Computed values

niobium cobalt germanide Nb₂Co₃Ge (#194) | r2SCAN | mass density: 9.321 g/cm³ | average distance from each atom to its closest neighbor: 2.483 angstrom | unit-cell parameter a: 4.855 angstrom | lattice parameter c: 7.598 angstrom | average bond length from Ge to its 6 closest atoms: 2.387 angstrom